Simulation summary

* CuIrZr in Cmcm, No. 63: r2SCAN+D3(BJ)-ATM+SOC E_form -0.64 eV per atom
* SnZnNa2SeTe3 in Cm, No. 8: MACE-MPA-0 (machine-learned potential) (remark: without LO-TO splitting) ω_max(Γ) 191 cm^-1